DFT results

(010)-oriented InTiF5 surface (space group Imm2), 4.5 Å thick
functional: HSE12
remark: doubtful: it includes the strain energy of another functional's geometry
surface energy: 0.1 J/m²

(101)-oriented MnAu4Ag surface (space group P4/mmm), 9.4 Å thick
functional: PBEsol
remark: not the ground state
surface energy: 1.4 J/m²

(100)-oriented Cu2In2Sb surface (space group C2/m), 4.3 Å thick
functional: MACE-MPA-0 (machine-learned potential)
surface energy: 0.5 J/m²

(001)-oriented CsAuTe surface (space group Pmma), 21.8 Å thick
functional: r2SCAN+D4+SOC
remark: doubtful: it includes the strain energy of another functional's geometry
surface energy: 0.1 J/m²

(001)-oriented Sr2Pd surface (space group Pnma), 19.3 Å thick
functional: PET-MAD-S 1.6 (machine-learned potential)
surface energy: 0.5 J/m²

(101)-oriented SrCa2Au3 surface (space group P4/mmm), 3.4 Å thick
functional: HSE06
remark: doubtful: it includes the strain energy of another functional's geometry
surface energy: 0.8 J/m²

(001)-oriented Ta5NbW6 surface (space group Immm), 6.8 Å thick
functional: HSE06
remark: doubtful: it includes the strain energy of another functional's geometry
surface energy: 3.3 J/m²

PrTiGe (space group P4/nmm), (100) surface, 4.0 Å film
functional: PBEsol+SOC
surface energy: 1.4 J/m²

(110)-oriented TaNb2W3 surface (space group P4/mmm), 9.1 Å thick
functional: LDA
remark: doubtful: it includes the strain energy of another functional's geometry
surface energy: 3.3 J/m²

(11-20)-oriented BaBi2O6 surface (space group P-31m), 5.6 Å thick
functional: MACE-MPA-0 (machine-learned potential)
surface energy: 0.7 J/m²

AuAgSn2 (space group P21/m), (001) surface, 14.1 Å film
functional: HSE06
remark: doubtful: it includes the strain energy of another functional's geometry
surface energy: 0.4 J/m²

(001)-oriented Mg2Ni4C surface (space group I41/amd), 11.2 Å thick
functional: r2SCAN
surface energy: 1.5 J/m²

(010)-oriented Au3Sn2 surface (space group Fdd2), 3.5 Å thick
functional: MACE-MPA-0 (machine-learned potential)
surface energy: 0.5 J/m²

In2GaAs2Sb (space group P-3m1), (10-10) surface, 3.4 Å film
functional: PBEsol
surface energy: 0.7 J/m²

(100)-oriented Sc2Zn2Al surface (space group P4/mbm), 13.4 Å thick
functional: PBEsol
surface energy: 1.6 J/m²

(110)-oriented Nb2Ru3Al surface (space group P4/mmm), 4.4 Å thick
functional: r2SCAN+D3(BJ)+SOC
surface energy: 2.6 J/m²

(110)-oriented η-Mn3N2 surface, 7.9 Å thick
functional: SevenNet-0 (machine-learned potential)
remark: not the ground state
surface energy: 0.8 J/m²

Zr2AgAl2 (space group P4/mbm), (100) surface, 9.9 Å film
functional: r2SCAN
surface energy: 1.9 J/m²

(311)-oriented Ag surface, 9.8 Å thick
functional: r2SCAN
surface energy: 1.1 J/m²
measured: Ag (Fm-3m): mean surface energy 1.14 J/m² (crystal-vapor)

PtPd4 (space group I4/m), (110) surface, 13.0 Å film
functional: PBEsol
surface energy: 2.0 J/m²

(100)-oriented Cd4ZnSTe4 surface (space group Imm2), 4.4 Å thick
functional: r2SCAN
remark: doubtful: it includes the strain energy of another functional's geometry
surface energy: 0.2 J/m²

(0001)-oriented ScPt2Zn2Ga2 surface (space group R-3m), 6.9 Å thick
functional: PBEsol
surface energy: 1.3 J/m²

(010)-oriented ScAlTa2O8 surface (space group Cmmm), 10.1 Å thick
functional: SOGGA
remark: doubtful: it includes the strain energy of another functional's geometry
surface energy: 0.6 J/m²

(100)-oriented NaBeP surface (space group P4/nmm), 11.2 Å thick
functional: PET-OMat-S (machine-learned potential)
surface energy: 0.5 J/m²